Q: What does DFT (r2SCAN) give for C on the Si site adjacent to C on the Si site (C_Si–C_Si) in 4H-CSi (4H polytype, charge +1, C1 symmetry, local vibrational mode: the 5th highest of 5, in a phonon gap) (remark: its lab check passed, but had no case like this)?
A: The change in harmonic wavenumber when both of the defect's carbon-12 atoms are replaced by carbon-13 is -3.3 cm⁻¹.

Task: estimate the ωB97M-V//r²SCAN+rVV10 result for the ligand transfer F* + CH3COCl → Cl* + CH3COF, which hands Cl to a top Zr atom (originally bonded to 6 F) on β-ZrF4(100) (1.54 nm² cell) (remark: r2SCAN+rVV10 missed its lab check on barriers; a higher saddle may lie on the way; a lower path may exist).
Answer: E(TS) − E(adsorbed state) 1.01 eV, transition-state energy relative to the separated reactants -0.34 eV, Ea,reverse relative to an intermediate 0.16 eV and overall barrier height with desorption, max(Ej − Ei) for state j after state i 1.40 eV

Q: What does r²SCAN ΔSCF on r²SCAN+rVV10 geometries give for a C atom (bonded to 2 H, C and Al, and to W of the surface; C-C 1.52 Å, C-Al 2.16 Å, C-surface W 2.44 Å) of intact adsorbed AlEt3 on pristine W(110) (coverage 0.88 per nm²) (remark: not checked against measurements; at best metastable, as a reacted form is lower)?
A: The core-level C 1s binding-energy shift (relative to C bonded to 2 H, C and Al in gaseous AlEt3, after adding the adsorbate-free surface's work function) is -0.26 eV, the initial-state part of the C 1s shift (relative to C bonded to 2 H, C and Al in gaseous AlEt3, after adding the adsorbate-free surface's work function) is 2.43 eV and the final-state (screening) part of the C 1s shift (relative to C bonded to 2 H, C and Al in gaseous AlEt3, after adding the adsorbate-free surface's work function) is -2.69 eV.

Q: What does rev-vdW-DF2 give for the reaction Ti(CH3CH(CH3)O)4* → Ti(CH3CH(CH3)O)3(CH3C(CH3)O)* + H* on Si-terminated C54-TiSi2(111) precovered with 8.8 Si per nm² (1.82 nm² cell) (remark: this method missed its lab check on clean surfaces' barriers; the barrier may be too high, as the path starts above the reactants' lowest state; the search may have missed a lower arrangement of the layer)?
A: The ETS − EIS, with the adsorbed reactant as initial state is 1.75 eV and the ETS relative to the gas-phase reactant is -0.01 eV.

Task: estimate the r²SCAN on r²SCAN+rVV10 geometries result for a W atom (in ClO2W; bonded to 2 O and Cl, and to Cu of the surface) of reacted WO2Cl2 (split into ClO2W (on Cu) and Cl (on Cu)) on pristine Cu(111) (coverage 1.14 per nm²) (remark: other products may be lower).
Answer: ground-state q_Bader(W) 2.05 e, Bader charge on core-ionised W, counting the hole's positive charge 1.63 e and Bader electrons gained by the adsorbate upon core-hole creation (overestimates the charge transfer) 1.15

Q: What does r²SCAN molecular dynamics give for one impact of a neutral 25 eV Ar atom on bare TiN(100) slab (incident along the normal, aimed at a point 0.1 Å from the highest Ti atom, on a line that passes 0.10 Å from Ti 0.2 Å below the top and 0.10 Å from N 2.2 Å below the top, slab at 0 K, depths below the host's highest atom, negative above it) (remark: one trajectory, not a mean)?
A: The distance between the projectile and the closest atom at time 1.2 fs is 4.25 Å, the distance between the projectile and the closest atom at time 7.1 fs is 3.60 Å, the distance between the projectile and the closest atom at time 13 fs is 2.95 Å, the distance between the projectile and the closest atom at time 18.9 fs is 2.30 Å, the distance between the projectile and the closest atom at time 25.2 fs is 1.69 Å and the distance between the projectile and the closest atom at time 29.9 fs is 1.53 Å.

Task: estimate the rev-vdW-DF2 with spin-orbit coupling result for a 6-layer stack of WSe2 in AbA BcB CaC AbA CaC AbA stacking (sites lettered from the bottom, anions in capitals) (remark: not checked against measurements).
Answer: contribution of layer 5 from the bottom to the conduction band minimum 6 % and contribution of layer 6 from the bottom to the conduction band minimum 2 %

Task: estimate the r²SCAN with a full core hole result for an O atom (neighbours Ga at 1.92 Å (which has 4 O), In at 2.19 Å (6 O), In at 2.21 Å (5 O), In at 2.43 Å (6 O); 2.69 Å from the defect) at an O vacancy (charge +2; the missing O was bonded to 3 In and 1 Zn; nearest metals In at 2.2 Å, Zn at 2.4 Å, In at 2.4 Å, In at 2.5 Å and Zn at 2.8 Å) in non-crystalline In–Ga–Zn oxide with [In]:[Ga]:[Zn] = 2:1:3 (1 eV broadening, energy scale calibrated to ZnO's measured peak) (remark: such values missed their lab check; a learned potential made the glass).
Answer: O K-edge absorption onset at a cross section of 0.25 Mb 532.00 eV, O K-edge XAS intensity-weighted average energy (IWAE, 528–548 eV) 538.12 eV, O K-edge XANES peak energy (peak 1 of 2) 533.8 eV and O K-edge XAS peak position (peak 2 of 2) 538.4 eV

Q: What does HSE06 on r²SCAN+rVV10 geometries give for Ce-doped t-Hf0.5Zr0.5O2 (P42/nmc, 12.5% Ce on cation sites) (clamped to the polar phase's (111) plane at 0% biaxial strain, in its own lowest orientation, one quasi-random Hf14Zr14Ce4O64 cell) (remark: the same calculation in r2SCAN+rVV10 missed its lab check; the tetragonal cell is distorted, and is tetragonal only on average)?
A: The energy above the polar Pca2_1 film is 34.0 meV per formula unit.

Task: estimate the hybrid DFT (HSE06) result for N on the B site adjacent to a vacancy on the B sublattice (N_B–V_B) in h-BN (space group #194) (at the measured lattice, charge +1, spin 1, about C2v symmetry).
Answer: total spin population on the B atoms 0.27 electrons and total spin population on the N atoms 1.73 electrons

Task: estimate the r²SCAN+rVV10//rev-vdW-DF2 result for the reaction (CH3)2NNH2* → CH3N(CH2)NH2* + H* on Ru(0001) precovered with 9.8 CO per nm² (1.02 nm² cell) (remark: the same calculation in rev-vdW-DF2 missed its lab check on clean surfaces' barriers; the layer rearranges into a higher form than its reference, and a lower one may exist; any barrier to entering the layer is left out).
Answer: ETS relative to the gas-phase reactant -1.08 eV

Task: estimate the HISS result for an interstitial O defect in the near-interface region of a SiO2/4H-SiC(11-20) stack (1.7 Å into the 4H-SiC from interface 2, bonded to 3 Si at charge +2, bonded to 1 C + 1 Si at charge -2) (remark: one site in one model; includes a wider rearrangement of the stack; the defect moves or rebonds away from this site; not converged with the cell's size; the same calculation in HSE06 missed its lab check).
Answer: effective U for charge state +1 -1.15 eV